r2SCAN+rVV10 predicts that a supported Ag_5 cluster on bare RuAl(110) (not reacted with the substrate) (remark: this method missed its lab check; the program warned about an electronic state; the slab's magnetism may be an artefact) has a ΔE(upright or heaped − flat-lying) of 0.62 eV.